1. amorphous InGaZnO4 generated with a cooling rate of 270 K/ps, Zn atom (bonded to 4 O; 3.81 Å from the defect) at interstitial H (charge -1; as H on metal; nearest metals Zn at 1.7 Å, In at 1.8 Å, Zn at 2.9 Å, Ga at 3.2 Å and In at 3.4 Å): r2SCAN (remark: not checked against measurements; a learned potential made the glass; usually not the lowest form at this charge; includes a lasting rearrangement of the glass; without the cell's charged background, about 0.2 eV higher per unit of positive charge; with the core hole its sign may differ) initial-state Zn 1s binding-energy shift (relative to its element's mean in the defect-free film) -0.06 eV, initial-state Zn 1s binding-energy shift (relative to the same atom without the defect) 0.38 eV